Calculated properties

LAK run on Hf2Ni3Si4 in Cmce, relaxed using the r2SCAN functional, a the shortest axis and b the longest finished: mean Fermi velocity = 4.26 ×10⁵ m/s
r2SCAN meta-GGA run on Sc3Rh5B2 in P4/mbm, r2SCAN structure finished: mean Fermi velocity = 4.87 ×10⁵ m/s
r2SCAN meta-GGA run on Au2Be in I4/mmm, crystal structure from r2SCAN finished: mean Fermi velocity = 13.2 ×10⁵ m/s
DFT (PBEsol) run on LuNi in Pnma, structure optimized with r2SCAN, axes chosen so that a > c > b finished: mean Fermi velocity = 4.44 ×10⁵ m/s
HSE06 hybrid DFT run on rock-salt ScP in Fm-3m, crystal structure from r2SCAN finished: mean Fermi velocity = 7.77 ×10⁵ m/s
DFT (PBEsol) run on Ca3Al2Si2 in Immm, structure optimized with r2SCAN, axes chosen so that c > b > a finished: mean Fermi velocity = 4.99 ×10⁵ m/s
r2SCAN meta-GGA run on beta-Ni3Sb, crystal structure from r2SCAN (remark: the lattice has imaginary phonons at 295 K in one or more functionals) finished: mean Fermi velocity = 5.80 ×10⁵ m/s
DFT (PBEsol) run on Zr2Ni7 in C2/m, relaxed using the r2SCAN functional, a the shortest axis and b the longest finished: mean Fermi velocity = 2.70 ×10⁵ m/s
HSE06 hybrid DFT run on Hf3Nb2Ga3 in P6_3/mcm, crystal structure from r2SCAN finished: mean Fermi velocity = 4.73 ×10⁵ m/s
LAK run on NaCu4S4 in P-3m1, r2SCAN structure finished: mean Fermi velocity = 4.49 ×10⁵ m/s
r2SCAN meta-GGA run on AgSbTe2 in P4/mmm, r2SCAN structure (remark: without dispersion, so weakly bound layers or chains may lie too far apart; the lattice has imaginary phonons at 295 K in one or more functionals) finished: mean Fermi velocity = 8.37 ×10⁵ m/s
LAK run on HfSb in Cmcm, r2SCAN structure, axes a < b < c finished: mean Fermi velocity = 3.19 ×10⁵ m/s
LAK run on NaHg2 in P6/mmm, r2SCAN structure (remark: the lattice has imaginary phonons at 295 K in one or more functionals) finished: mean Fermi velocity = 11.4 ×10⁵ m/s
r2SCAN meta-GGA run on V2B3 in Cmcm, r2SCAN cell and atomic positions, with b > a > c finished: mean Fermi velocity = 4.38 ×10⁵ m/s
LAK run on SrNi2P2 in I4/mmm, r2SCAN structure finished: mean Fermi velocity = 5.28 ×10⁵ m/s
DFT (PBEsol) run on LaPd2Ga2 in P4/nmm, crystal structure from r2SCAN (remark: a lower, magnetic state may exist) finished: mean Fermi velocity = 4.79 ×10⁵ m/s
r2SCAN + spin-orbit coupling run on LiAu3Sn4 in P6_3mc, crystal structure from r2SCAN finished: mean Fermi velocity = 8.15 ×10⁵ m/s
LAK run on La2Sn5 in Cmmm, relaxed using the r2SCAN functional, a the shortest axis and b the longest finished: mean Fermi velocity = 6.76 ×10⁵ m/s
DFT (PBEsol) run on RbTe6 in C2/c, r2SCAN-relaxed structure, b < a < c (remark: without dispersion, so weakly bound layers or chains may lie too far apart) finished: mean Fermi velocity = 12.1 ×10⁵ m/s
r2SCAN + spin-orbit coupling run on Y3Ni6Ga2 in Im-3m, crystal structure from r2SCAN finished: mean Fermi velocity = 2.36 ×10⁵ m/s
DFT (PBEsol) run on Hf2PdSb3 in P-4m2, crystal structure from r2SCAN finished: mean Fermi velocity = 5.81 ×10⁵ m/s
r2SCAN + spin-orbit coupling run on Ba2MgIr4Ge4 in Cmcm, r2SCAN-relaxed structure, b < a < c finished: mean Fermi velocity = 2.45 ×10⁵ m/s
LAK run on LuNiP in P63/mmc, r2SCAN structure finished: mean Fermi velocity = 5.25 ×10⁵ m/s
r2SCAN meta-GGA run on CoPtO2 in R-3m, r2SCAN structure finished: mean Fermi velocity = 10.5 ×10⁵ m/s